DFT results

Compound  Case  Theory  Remark  min. d(N–O), adsorbate N to surface O [Å]  Smallest H-acceptor separation among surface-donated O-H···N hydrogen bonds [Å]  Largest change in N-H bond length on adsorption [Å]
NH adsorbed on hydroxylated α-Al2O3(0001), with 15.3 bridging OH per nm²  coverage 0.73 per nm², intact  r2SCAN+rVV10  at best metastable, as a reacted form is lower in r2SCAN+rVV10  1.53  1.72  -0.018